Simulation summary

Formula  Space group  Method  Magnetic moment [μB per atom]
MgPtO2(OH)2  Pm  HSE06+D3  0.00
F4 O4 Th1 Xe1  F-43m, #216  r2SCAN+rVV10  0.00
Ti7N8  Fm-3m  DFT-PBE  0.00
NaMnO2  P21/c  r2SCAN+U  0.00
ordered AuGa0.5Al0.5  P21/m, #11  DFT (r2SCAN)  0.00
Au1 Bi1 K1  P63/mmc, #194  DFT (r2SCAN)  0.13
TiTcO4  P21/c  r2SCAN+U  0.00
Cd(OH)2·H2O  Pmn21, #31  r2SCAN+D3  0.00
Al1 Lu1 Ru2  Fm-3m, #225  DFT (r2SCAN)  0.00
Br1 Pd2 S3  C2/m, #12  r2SCAN+rVV10  0.00
Cl24 K10 Pd5  P4mm, #99  HSEsol  0.00
Cs3 O18 Sb5 Zn4  C2, #5  r2SCAN+rVV10  0.00